{"formula": "tetragonal O3PdZn2", "sg": "P-4m2", "xc": "r2SCAN", "magnetic moment per atom [μB per atom]": 0.00}
{"formula": "LiNiH3", "sg": "Pm-3m", "xc": "r2SCAN", "magnetic moment per atom [μB per atom]": 0.00}
{"formula": "trigonal CdCl2", "sg": "P-3m1", "xc": "HSE06+D3", "magnetic moment per atom [μB per atom]": 0.00}
{"formula": "NaB3Se5", "sg": "Pna21", "xc": "r2SCAN", "magnetic moment per atom [μB per atom]": 0.00}
{"formula": "tetragonal GeMg4Ni", "sg": "P4/nbm", "xc": "PBEsol", "magnetic moment per atom [μB per atom]": 0.00}
{"formula": "Bi2TeS2", "sg": "R3m", "xc": "r²SCAN+rVV10", "magnetic moment per atom [μB per atom]": 0.00}
{"formula": "orthorhombic BFO", "sg": "Pnma", "xc": "r2SCAN", "magnetic moment per atom [μB per atom]": 0.00}
{"formula": "rhombohedral Ge2H6HgP6Si20", "sg": "R-3", "xc": "r2SCAN", "magnetic moment per atom [μB per atom]": 0.00}
{"formula": "LiB", "sg": "Pmma", "xc": "PBEsol", "magnetic moment per atom [μB per atom]": 0.00}
{"formula": "tetragonal GeNd2Se", "sg": "P4/mmm", "xc": "r²SCAN+rVV10", "remark": "4f moments left out", "magnetic moment per atom [μB per atom]": 0.00}
{"formula": "monoclinic BiP", "sg": "C2/m", "xc": "r2SCAN", "magnetic moment per atom [μB per atom]": 0.00}
{"formula": "orthorhombic IrLa2Si", "sg": "Amm2", "xc": "r2SCAN", "magnetic moment per atom [μB per atom]": 0.00}
{"formula": "orthorhombic B2IrLa2", "sg": "Immm", "xc": "PBEsol", "magnetic moment per atom [μB per atom]": 0.00}
{"formula": "monoclinic Al2MgP4Si", "sg": "Cm", "xc": "r2SCAN", "magnetic moment per atom [μB per atom]": 0.00}
{"formula": "trigonal Al2GaNi2", "sg": "P-3m1", "xc": "r2SCAN", "magnetic moment per atom [μB per atom]": 0.00}
{"formula": "cubic Rb2Sn2Te3", "sg": "I2_13", "xc": "r2SCAN", "magnetic moment per atom [μB per atom]": 0.00}
{"formula": "orthorhombic Co3O8Ti", "sg": "Immm", "xc": "r2SCAN", "magnetic moment per atom [μB per atom]": 0.25}
{"formula": "monoclinic O12Ru2Y5", "sg": "C2/m", "xc": "r2SCAN", "magnetic moment per atom [μB per atom]": 0.00}
{"formula": "tetragonal La4O24Pb4Ti7", "sg": "I4/mmm", "xc": "r²SCANh", "magnetic moment per atom [μB per atom]": 0.00}
{"formula": "monoclinic Be2HP", "sg": "Pm", "xc": "r²SCAN+rVV10", "magnetic moment per atom [μB per atom]": 0.00}
{"formula": "orthorhombic Cs4NiP3PdSb", "sg": "Imm2", "xc": "r2SCAN", "magnetic moment per atom [μB per atom]": 0.00}
{"formula": "rhombohedral I3Li6TaTe4", "sg": "R3", "xc": "r2SCAN", "magnetic moment per atom [μB per atom]": 0.00}
{"formula": "Na2Cd3SnO6", "sg": "P3112", "xc": "HSE06", "magnetic moment per atom [μB per atom]": 0.00}
{"formula": "rhombohedral F3Fe", "xc": "r²SCAN+U", "magnetic moment per atom [μB per atom]": 0.00}
{"formula": "rhombohedral CoO8S2Sr", "sg": "R-3", "xc": "r²SCAN+U", "remark": "the magnetic order is undecided", "magnetic moment per atom [μB per atom]": 0.25}
{"formula": "tetragonal Ni7Pd", "sg": "P4/mmm", "xc": "r2SCAN", "magnetic moment per atom [μB per atom]": 0.70}
{"formula": "SrLa2Si2S2", "sg": "R-3m", "xc": "r2SCAN", "magnetic moment per atom [μB per atom]": 0.00}
{"formula": "tetragonal Be4CdTe5", "sg": "I-4", "xc": "r²SCAN+rVV10", "magnetic moment per atom [μB per atom]": 0.00}
{"formula": "ZnGaAlO4", "sg": "Imma", "xc": "r2SCAN", "magnetic moment per atom [μB per atom]": 0.00}
{"formula": "trigonal Mo3O12Rb2Se", "sg": "P31c", "xc": "r2SCAN", "magnetic moment per atom [μB per atom]": 0.00}
{"formula": "hexagonal Ni3Pt", "sg": "P6_3/mmc", "xc": "OFR2", "magnetic moment per atom [μB per atom]": 0.62, "experimental value": "Ni0.75Pt0.25 (alloy): saturation moment per atom 0.44 μB"}
{"formula": "trigonal BiRh3S6", "sg": "P-31c", "xc": "r²SCAN+rVV10", "magnetic moment per atom [μB per atom]": 0.00}